First-principles data

Formula	Case	Functional	Remark	Electron affinity (EA) based on the bulk conduction band edge, averaged over the top and bottom surfaces [eV]
free-standing HfO2 slab (parent phase: monoclinic P21/c, orientation: (001), cation layers: 4)	with 2 adsorbed H2O per face in a 26 Å² surface unit cell	one-shot HSE06 on r²SCAN+rVV10 orbitals and geometries	not checked against measurements; sensitive to the arrangement of H; the k-mesh can miss a band edge	1.26